Within r2SCAN+U, AlInCo₂O₆ in P2₁2₁2₁ is found to have a volume of 9.3 Å³/atom.
Within r2SCAN, a Ni₄MnSc(3 1 1) slab in F-43m is found to have a surface energy of 2.12 J/m2.